DFT results

We ran GAM on ordered In0.25Al0.75As0.75Sb0.25(11-20) in P3m1 (10.4 Å thick) and found that its theoretical band-gap energy is 1.2 eV.